Simulation summary

cyclo[CH2CH2CH2CHCH](ads) → cyclo[CH2CH2CHCHCH](ads) + H(ads) over Al-terminated Al3Ta (110) / optB88-vdW//rev-vdW-DF2 (remark: the same calculation in rev-vdW-DF2 missed its lab check) / forward barrier E_a,fwd, referenced to the adsorbed reactant 1.19 eV / E_TS relative to the gas-phase reactant 0.50 eV
amorphous InZnO_x (In/Zn = 1/1), O atom (bonded to 2 In and 2 Zn; 3.37 Å from the defect) at an O vacancy (charge 0; the missing O was bonded to 1 In and 3 Zn; nearest metals In at 1.7 Å, Zn at 1.7 Å, Zn at 1.7 Å, Zn at 2.6 Å and Zn at 3.3 Å) / HSE06 on r2SCAN geometries (remark: such values missed their lab check; a learned potential made the glass) / electric quadrupole coupling constant C_Q of the O-17 nucleus 2.70 MHz
adsorbed CH3C(CH)O on Ni/Si-terminated NiSi(111) / rev-vdW-DF2 / d(C_ads–Si_surf), shortest 1.95 Å / d(O_ads–Si_surf), shortest 1.75 Å / length of the longest C-H bond within the adsorbed species 1.10 Å / maximum C-C bond length within the adsorbate 1.49 Å / length of the C–O bond in the adsorbed state 1.32 Å
4-layer MoSe2 homostructure with AbA CaC AcA CbC interlayer registry, sites labeled bottom to top, uppercase for anions and lowercase for cations / rev-vdW-DF2 (remark: not checked against measurements) / VBM relative to the vacuum level above -5.287 eV / conduction band minimum relative to the top vacuum level -4.348 eV